DFT results

| Compound | Functional | Remark | Result |
|---|---|---|---|
| Zn0.6875Cd0.3125Se/Hg0.5625Mg0.4375S on Zn0.6875Cd0.3125Se(001) | HSE06 + spin-orbit coupling | - | band offset CBM(Hg0.5625Mg0.4375S) − CBM(Zn0.6875Cd0.3125Se) -0.599 eV; band offset VBM(Zn0.6875Cd0.3125Se) − VBM(Hg0.5625Mg0.4375S) 0.487 eV; calculated band gap of Zn0.6875Cd0.3125Se 1.91 eV; calculated band gap of Hg0.5625Mg0.4375S 1.80 eV |
| Pb(100)/SiO2(001) (I-42d) interface | r²SCAN+rVV10 with HSE06 band edges | this method failed a lab check: a barrier's change between two metals on one substrate | φBn 3.44 eV; φBp 4.39 eV |
| NaI(100)/HgCdTe2(001) [zincblende (100)] | r²SCAN+rVV10 with HSE06 band edges | - | band offset VBM(NaI) − VBM(HgCdTe2) -1.34 eV; band offset CBM(NaI) − CBM(HgCdTe2) 2.70 eV |
| K2SO4(100)/Si(110), lattice match 3 | r²SCAN+rVV10 with HSE06 band edges | - | band offset VBM(K2SO4) − VBM(Si) -1.34 eV; band offset CBM(K2SO4) − CBM(Si) 5.13 eV |
| Mg2Si(110)/rhombohedral BaTiO3(11-20), lattice match 2 | r²SCAN+rVV10 with HSE06 band edges | - | band offset VBM(Mg2Si) − VBM(BaTiO3) 3.12 eV; band offset CBM(Mg2Si) − CBM(BaTiO3) -0.00777 eV |
| Pnma Co2Si(001) on F-43m ZnTe(110) | r²SCAN+rVV10 with HSE06 band edges | this method failed a lab check: a barrier's change between two metals on one substrate | φBn 0.940 eV; φBp 1.09 eV |
| P4/mmm CoPt(100) on P-4m2 HgCdTe2(100) [zincblende (110)] | r²SCAN+rVV10 with HSE06 band edges | this method failed a lab check: a barrier's change between two metals on one substrate | φBn -0.366 eV; φBp 0.799 eV |
| Zr(0001) on top of Bi2Te2Se(0001) | r²SCAN+rVV10 | this method failed a lab check: work of separation | W_sep 2.00 J/m² |